First-principles data

When triclinic Co$_2$As$_2$O$_7$ (P-1) is calculated with r²SCAN+U, the effective mass of electrons at an angle of 17° to [1−10] is 0.38 m0, the effective mass of electrons at an angle of 12° to [1−11] is 0.41 m0 and the effective mass of electrons at an angle of 22° to [110] is 0.45 m0.